Calculated properties

| Formula | Symmetry | Method | Result |
|---|---|---|---|
| Ba₂(C₂O₄)₂·7H₂O | C2/c | r2SCAN+rVV10 | elastic constant (C44) 12.2 GPa; elastic constant (C55) 16.7 GPa; elastic constant (C66) 11.4 GPa; elastic constant (C15) 2.5 GPa; elastic constant (C25) -4.5 GPa; elastic constant (C35) 3.9 GPa |
| intermetallic Rh₂ZnIn₅ | P4₂/m | r2SCAN | elastic constant (C16) 3.6 GPa |
| cadmium indium chloride (Cd₃In₂Cl₈) | C2/m | r2SCAN+rVV10 | elastic constant (C44) 5.3 GPa; elastic constant (C55) 8.5 GPa; elastic constant (C66) 0.3 GPa; elastic constant (C15) -0.4 GPa; elastic constant (C25) 0.0 GPa; elastic constant (C35) 0.8 GPa |
| intermetallic HfMnRuIr | F4̄3m | r2SCAN | elastic constant (C11) 307 GPa; elastic constant (C12) 160 GPa; elastic constant (C44) 98.9 GPa |
| bismuth molybdenum oxide (Bi₆MoO₁₂) | R3̄ | r2SCAN | elastic constant (C11) 103 GPa; elastic constant (C12) 46.0 GPa; elastic constant (C13) 36.3 GPa; elastic constant (C33) 189 GPa; elastic constant (C44) 25.7 GPa; elastic constant (C14) 14.9 GPa |
| WCrAsO | P4/nmm | r2SCAN | elastic constant (C11) 232 GPa; elastic constant (C12) 148 GPa; elastic constant (C13) 63.5 GPa; elastic constant (C33) 132 GPa; elastic constant (C44) 19.3 GPa; elastic constant (C66) 97.1 GPa |
| MoOCl3 | P21/c | r2SCAN+U+rVV10 | elastic constant (C46) -2.2 GPa |
| Ti₂Mn₆Ca₇SrO₂₃ | P1 | r2SCAN+U | elastic constant (C45) 4.3 GPa; elastic constant (C46) 1.4 GPa; elastic constant (C56) -0.3 GPa |
| alpha-Rb₂Al₂O₇B₂ | - | r2SCAN | elastic constant (C11) 74.2 GPa; elastic constant (C12) 34.6 GPa; elastic constant (C13) 22.6 GPa; elastic constant (C22) 59.2 GPa; elastic constant (C23) 29.2 GPa; elastic constant (C33) 60.3 GPa |
| intermetallic Ba₃ZnGa₂ | Cmmm | r2SCAN | elastic constant (C11) 51.1 GPa; elastic constant (C12) 6.8 GPa; elastic constant (C13) 17.5 GPa; elastic constant (C22) 51.8 GPa; elastic constant (C23) 17.1 GPa; elastic constant (C33) 40.1 GPa |
| intermetallic Y₃Au₄Zn₂ | Amm2 | r2SCAN | elastic constant (C44) 32.6 GPa; elastic constant (C55) 37.5 GPa; elastic constant (C66) 39.2 GPa |
| PtRh₂Mg₃Y₂La | Amm2 | r2SCAN | elastic constant (C11) 113 GPa; elastic constant (C12) 67.3 GPa; elastic constant (C13) 72.2 GPa; elastic constant (C22) 117 GPa; elastic constant (C23) 59.5 GPa; elastic constant (C33) 109 GPa |